First-principles data

crystal & case & method & remark & result \\
\hline
first reaction intermediate for HF$_2$⁻(aq) cleaving the Si-Si bond of SiF$_3$-Si(OH)$_3$ (a silicon cluster model) & 3 further explicit waters, etchant at 1 mol/L, associative path; at this point: adduct & B3LYP-D4/C-PCM & - & Si–Si(leaving group) distance 2.342 Å \\
intermediate in the aqueous oxidation of the Si-Si bond of SiH(SiH3)F-SiH3 (a cluster model of silicon) by H2O2 with F⁻ & 3 further explicit waters, etchant at 1 mol/L, its parts already together, multistep oxidation; at this point: adduct & B3LYP-D4/C-PCM & - & Si–Si(leaving group) distance 2.362 Å; Si-O bond length (entering group) 1.965 Å; angle θ between the newly formed bond and the bond to the leaving group (LG) 87 degrees \\
third transition state in the aqueous cleavage of the Si-Si bond of SiF3-Si(SiH3)2GeH3 (a cluster model of SiGe) by F⁻ & 3 further explicit waters, etchant at 1 mol/L, associative path; at this point: Si-Si breaks & B3LYP-D4/C-PCM & the vibrations don't confirm a saddle & Si–Si(leaving group) distance 3.667 Å; magnitude of the imaginary wavenumber 28 1/cm \\